Calculated properties

compound	symmetry	system	theory	remark	result
bare Nb(110)	-	removal of one surface atom as Nb(g), 0.92 nm² cell	rev-vdW-DF2//r2SCAN+rVV10	not checked against measurements; an upper bound	lowest removal energy found among the sites, with any ligands supplied by the surface 8.63 eV
F on O's site in amorphous InGaZnO4 (cooled at 270 K/ps)	-	at an O site originally bonded to Zn at 1.87 Å, Zn at 1.98 Å, In at 2.08 Å, In at 2.22 Å	HISS	a learned potential made the glass; not checked against measurements; one site in one model	ΔE for filling V_O with ½F$_{2}$ (q = 0 → +1, E$_{F}$ = E$_{CBM}$, negative if favorable) -5.05 eV; ΔE for filling V_O with ½F$_{2}$ (q = +2 → +1, E$_{F}$ = E$_{CBM}$, negative if favorable) -6.53 eV
rutile-type TiO$_{2}$ with 1 Sc and 1 V substituted on the Ti sublattice per 16-formula-unit cell	-	minimum-energy configuration among those examined, no residual stress, sp. gr. Cm	r2SCAN+rVV10	not checked against measurements	maximum deviation of oxygen from its ideal crystallographic position 0.20 Å
SiH$_{3}$SiHSiH$_{3}$ adsorbed on Si-terminated IrSi(011) (axes b < a < c) with 8.9 Cl per nm² adsorbed beforehand	-	lateral cell area: 1.57 nm²	optB88-vdW//rev-vdW-DF2	the same calculation in rev-vdW-DF2 missed its lab check on clean surfaces; the layer rearranges into a higher form than its reference, and a lower one may exist; an adsorbate has partly split; an adsorbed state may be short-lived	adsorption energy difference from the bare surface (positive if weaker) 1.61 eV
amorphous ternary oxide containing indium and gallium in a mole ratio of 1 to 1	-	In atom (neighbours O at 2.05, 2.06 and 2.08 Å; nearest metal In at 3.19 Å; 1.56 Å from the defect) with the most spin in its sphere at an O vacancy with one H 3.4 Å away (charge 0; as H on metal; the missing O was bonded to 3 In and 1 Ga; the metals nearest to the vacant site are In at 1.6 Å, Ga at 2.2 Å, In at 2.3 Å, In at 3.3 Å and Ga at 3.6 Å)	LAK on r2SCAN geometries	a learned potential made the glass; this form is never the stable one in HSE06	site-projected s spin magnetisation (PAW sphere) 0.114 electrons; p-projected spin density integrated over the atomic PAW sphere 0.101 electrons; d spin density integrated over the atom's PAW sphere 0.003 electrons
cubic Sc2O3	Ia-3	Mg on Sc's site next to N on O's site, in its lowest form at each charge	DD-r2SCAN	not checked against measurements	(3+/2+) triple donor level above the valence band 1.53 eV; shift per unit pressure of the (+3/+2) defect level measured from the valence band edge, E$_{T}$ − E$_{V}$ -16 meV/GPa; pressure coefficient of the depth of the (+3/+2) charge transition level below the conduction band edge 24 meV/GPa
niobium(III) nitride	P$\bar{6}$m2, hexagonal	Bi in solid solution, rich limits from the elemental reference phases or the onset of spontaneous vacancy formation, neglecting secondary compound phases	PBEsol on r2SCAN geometries	the same calculation in r2SCAN missed its lab check; this route is in doubt	activation energy for N-vacancy-mediated diffusion at equilibrium under Nb-rich conditions, referenced to the most stable site 8.52 eV; equilibrium E$_{a}$ for N-vacancy-assisted diffusion from the ground-state site, N-rich 16.51 eV
gaseous [LiI]2	-	name: lithium iodide dimer	binary-encounter-Bethe (BEB) theory on G0W0 levels//ωB97X-D3(BJ)	not checked against measurements	electron-impact ionisation rate coefficient for Maxwellian electrons at kT = 2 eV 1.2e-15 m³/s; electron-impact ionisation rate coefficient for Maxwellian electrons at kT = 3 eV 7.8e-15 m³/s; electron-impact ionisation rate coefficient for Maxwellian electrons at kT = 5 eV 4e-14 m³/s; electron-impact ionisation rate coefficient for Maxwellian electrons at kT = 10 eV 1.6e-13 m³/s
2H-molybdenum(IV) selenide	P6$_{3}$/mmc, hexagonal	platinum substituting for molybdenum	G₀W₀@r2SCAN + r2SCAN+rVV10 relaxation energies	spin-orbit coupling matters here, and is left out; less sure for a partly filled d or f shell; a charge may not be stable; a doubtful quasiparticle; not converged with the cell's size; not checked against measurements	(1−/2−) double acceptor level above the valence band 1.26 eV
ZB gallium monoarsenide	-	gallium on the arsenic site neighboring nitrogen substituting for arsenic, charge +1, spin 1/2, about C1 symmetry, nucleus: As with 4 Ga at 2.44 to 2.46 Å, 4.06 Å from the atom with the most spin	HSE06 hybrid DFT	the isotropic part lacks core polarization; in a test radical the isotropic part was over 25% off the all-electron value	smallest-magnitude principal value of the ⁷⁵As hyperfine tensor 11.4 MHz; ⁷⁵As A-tensor principal value (second largest in magnitude) 12.1 MHz; arsenic-75 hyperfine tensor eigenvalue with the largest absolute value 50.8 MHz
gas-phase protolysis TiCpCl3 + N2H4 → Ti(NH2NH)CpCl2 + HCl	-	-	ωB97X-D3(BJ)	-	Ti–Cl bond distance (reacting bond, first reactant) 2.21 Å; BO_Mayer(Ti–Cl) of the reacting bond in reactant 1 1.14; Hirshfeld partial charge on the Ti atom of the first reactant 0.35 e; internuclear distance of the reacting H–N bond in the second reactant 1.02 Å; BO_Mayer(H–N) of the reacting bond in reactant 2 0.99
bare ($\bar{1}$11) surface of monoclinic ZrO$_{2}$	-	surface Zr atom (bonded to 6 O, and to N of the adsorbate; 0.8 Å below the adsorbate-free surface's top heavy atom; one of 2 alike) beside intact adsorbed Zr(NEtMe)4, surface coverage 0.75 nm⁻²	PBEsol ΔSCF on r2SCAN+rVV10 geometries	its lab check passed, but had no case like this; less sure for a transition metal in a compound	ΔE$_{B}$(Zr 3d5/2) relative to the substrate line -0.30 eV
3C-SiC	F-43m	Mo on Si's site, 3C polytype, charge +1, spin 1/2, about D2d symmetry, nucleus: Si with 4 C at 1.87 to 1.90 Å, 3.13 Å from the atom with the most spin, mean of 8 alike	PBEsol on HSE06 geometries	the isotropic part lacks core polarization	²⁹Si Fermi contact term -42.0 MHz; A$_{dip}$(²⁹Si) (A∥ = A$_{iso}$ + 2A_dip) -2.83 MHz
thermal ALD of iridium on Ir(111) with Ir(CH$_{2}$CHCH$_{2}$)(CO)$_{3}$ as the precursor and 1,3-cyclohexadiene as the co-reactant	-	doses: 10 Pa for 2 s then 100 Pa for 10 s, with 5 s purges, chd: 1,3-cyclohexadiene	a mean-field microkinetic model on optB88-vdW//rev-vdW-DF2 (worse than guessing on published processes)	this model missed its lab check; the model has no sink for the precursor's carbon, so any that stays limits growth; no growth of Ir, with solid C favoured; that may be false, as this functional puts deposition too far uphill; not yet steady; a gap in growth may be false, as a full layer can jam in the model	net Ir GPC at 200 °C 0.00 atoms/nm²
α-aluminium oxide	-	magnesium substituting for aluminum neighboring zinc substituting for aluminum, charge +1, spin 3/2, about C1 symmetry, nucleus: O with 3 Al at 1.88 to 1.99 Å and 1 Zn at 2.07 Å, 4.72 Å from the atom with the most spin	HSE06 hybrid DFT	-	p-projected spin magnetization within the atom's PAW sphere 0.224 electrons
Rh	Fm-3m	Ti-N pair (Ti on Rh's site and interstitial N), 108-site supercell, 4.26 Å apart, sharing 1 host neighbour, N beside 6 Rh	r2SCAN meta-GGA	not checked against measurements; the interaction reaches far, so further shells and periodic images may matter	binding energy (positive for attraction) 0.090 eV